{"compound": "zero-bias MIM junction of FE Hf0.5Zr0.5O2(001) (Pca2_1) with Mo(110) on both sides", "system": "8 cation planes thick, ordered alloy, bcc Mo strained to fit the film, abrupt single-domain model, polarization counted from cubic fluorite, polarized from bottom to top, with one O vacancy between cation planes 7 and 8 from the bottom, on a site that is threefold in the bulk, one per 79 Å², neutral cell, planes counted from the interface that the polarization points away from", "method": "r2SCAN+rVV10", "remark": "not checked against measurements", "defect-induced band-edge shift in cation plane 7 (referenced to EF) [eV]": -0.10, "defect-induced band-edge shift in cation plane 8 (referenced to EF) [eV]": 0.06}
{"compound": "zero-bias MIM junction of FE Hf0.5Zr0.5O2(001) (Pca2_1) with W(110) on both sides", "system": "8 cation planes thick, ordered alloy, bcc W strained to fit the film, abrupt single-domain model, polarization counted from cubic fluorite, polarized from bottom to top, with one added H atom in the top electrode, one per 79 Å², neutral cell, planes counted from the interface that the polarization points away from", "method": "r2SCAN+rVV10", "remark": "not checked against measurements", "defect-induced band-edge shift in cation plane 7 (referenced to EF) [eV]": 0.00, "defect-induced band-edge shift in cation plane 8 (referenced to EF) [eV]": -0.01}
{"compound": "a shorted capacitor of wurtzite Al0.67Sc0.33N (0001) between Rh(111) electrodes", "system": "8 cation planes thick, ordered alloy with zigzag chains of the rarer cation, fcc Rh strained to fit the film, abrupt single-domain model, polarized from bottom to top, with one N moved from the film's outermost layer into the electrode at the top interface, one per 83 Å², neutral cell, planes counted from the interface that the polarization points away from", "method": "r2SCAN+rVV10", "remark": "not checked against measurements", "defect-induced band-edge shift in cation plane 7 (referenced to EF) [eV]": -0.27, "defect-induced band-edge shift in cation plane 8 (referenced to EF) [eV]": -0.27}
{"compound": "a shorted capacitor of wurtzite Al0.67Sc0.33N (0001) between Ti-ended TiN(111) electrodes", "system": "8 cation planes thick, ordered alloy with zigzag chains of the rarer cation, rock-salt TiN strained to fit the film, abrupt single-domain model, polarized from bottom to top, with one N vacancy in the layer of cation plane 4 from the bottom, one per 55 Å², neutral cell, planes counted from the interface that the polarization points away from", "method": "r2SCAN+rVV10", "remark": "not checked against measurements; the electrode is strained by up to 5.6%", "defect-induced band-edge shift in cation plane 7 (referenced to EF) [eV]": -0.25, "defect-induced band-edge shift in cation plane 8 (referenced to EF) [eV]": -0.12}
{"compound": "orthorhombic (Pca2_1) Hf0.5Zr0.5O2(001) ferroelectric capacitor with Ti-terminated TiC(111) electrodes at zero bias", "system": "8 cation planes thick, ordered alloy, rock-salt TiC strained to fit the film, abrupt single-domain model, polarization counted from cubic fluorite, polarized from bottom to top, with one O moved from the film's outermost layer into the electrode at the bottom interface, one per 79 Å², neutral cell, planes counted from the interface that the polarization points away from", "method": "r2SCAN+rVV10", "remark": "not checked against measurements; an electrode reconstructed; the defect may be spread over several sites; the film became distorted at an interface", "defect-induced band-edge shift in cation plane 7 (referenced to EF) [eV]": 0.03, "defect-induced band-edge shift in cation plane 8 (referenced to EF) [eV]": 0.02}
{"compound": "orthorhombic (Pca2_1) Hf0.5Zr0.5O2(001) ferroelectric capacitor with Ti-terminated TiN(111) electrodes at zero bias", "system": "8 cation planes thick, ordered alloy, rock-salt TiN strained to fit the film, abrupt single-domain model, polarization counted from cubic fluorite, polarized from bottom to top, with one added O atom in the bottom electrode, one per 79 Å², neutral cell, planes counted from the interface that the polarization points away from", "method": "r2SCAN+rVV10", "remark": "not checked against measurements; an electrode reconstructed; the defect may be spread over several sites; the film became distorted at an interface", "defect-induced band-edge shift in cation plane 7 (referenced to EF) [eV]": 0.00, "defect-induced band-edge shift in cation plane 8 (referenced to EF) [eV]": 0.01}
{"compound": "a shorted capacitor of wurtzite AlN (0001) between O-ended RuO2(101) electrodes", "system": "8 cation planes thick, rutile RuO2 strained to fit the film, single domain, polarized from bottom to top, with one N moved from the film's outermost layer into the electrode at the top interface, one per 50 Å², neutral cell, planes counted from the interface that the polarization points away from", "method": "r2SCAN+rVV10", "remark": "not checked against measurements; an electrode reconstructed", "defect-induced band-edge shift in cation plane 7 (referenced to EF) [eV]": -0.37, "defect-induced band-edge shift in cation plane 8 (referenced to EF) [eV]": -0.44}